r²SCAN gives PtPdTeSe<sub>3</sub>(010) [Pc, No. 7] (slab thickness = 6.0 Å) a WF of 4.7 eV. vdW-DF2 predicts that MgYNi<sub>2</sub>Ga<sub>2</sub>(10-10) [P-3m1, No. 164] (slab thickness = 3.6 Å) has a WF of 4.5 eV. r²SCAN+SOC predicts that Sr<sub>2</sub>AuCu(010) [P2<sub>1</sub>/m, No. 11] (slab thickness = 8.9 Å) has a WF of 2.7 eV. HSE06 predicts that a (010) surface slab of BaSr<sub>2</sub>Ga<sub>2</sub>Si<sub>2</sub> (thickness ≈ 12 Å, indices referred to the ordered cell, Na substituted for the outermost Ba) has a WF of 3.2 eV. PBEsol gives Ti<sub>2</sub>Bi(100) [I4/mmm, No. 139] (slab thickness = 6.1 Å) a WF of 4.1 eV. HSE03 gives a (11-20) surface slab of LaIrZn (slab thickness of about 11 Å) (remark: doubtful: this k-mesh is coarse for a metal) a WF of 3.3 eV. r²SCAN+SOC predicts that La<sub>3</sub>Pt<sub>2</sub>In<sub>3</sub>(10-10) [P-62m, No. 189] (slab thickness = 20.2 Å) has a WF of 2.8 eV. r²SCAN+rVV10 gives the (110) surface of ScRhCoIn [F-43m] (6.6 Å film) a WF of 4.2 eV.